DFT results

At the DFT (r2SCAN) level, F-43m ZnSe with [Br_Se] = 1.4×10²¹ cm⁻³ (6.25% of Se sites) (neutral dopant in a -43m configuration, repeated periodically, cell clamped at the dopant-free r2SCAN lattice) (remark: not checked against measurements) shows an average bond length around Br of 2.668 angstrom, a Br displacement from the substitutional site of 0.00 angstrom and a mean bond distance between the atom to be replaced and its first neighbours in the perfect host crystal of 2.454 angstrom.